Simulation summary

Crystal; Symmetry; Theory; Remark; Mixing energy relative to Ga3AlO6 and In3AlO6 in the Cm structure [meV atom⁻¹]
In2GaAlO6; Cm; PBE; doubtful: it includes the strain energy of another functional's geometry; 16.25